When titanium substituted for zirconium in a stack of orthorhombic Hf<sub>0.5</sub>Zr<sub>0.5</sub>O<sub>2</sub> sandwiched between TiN(111) electrodes with 5.6 extra oxygen atoms per square nanometer (3.0 Å off the electrode's outermost plane at interface 2, site: 6 O, 6.3×10¹³ per cm²) is calculated with PBEsol (remark: one site in one model; the oxide holds a little charge at the Fermi level; only its sign was checked against measurements), the shift of the electron barrier (positive if the effective work function rises) is 0.04 eV.
We ran HSE06 on C on O's site in a stack of amorphous ZrO2 between TiN(001) electrodes with 5.2 more O per nm² (1.0 Å from the electrode's outer plane at interface 1, at a site bonded to 1 Ti + 2 Zr, 8.6×10¹³ per cm²) (remark: one site in one model; the defect moves or rebonds away from this site; includes another atom's leaving its site; includes a wider rearrangement of the stack; another form of the defect shifts it differently; only its sign was checked against measurements) and found that its shift of the electron barrier (positive if the effective work function rises) is -0.20 eV.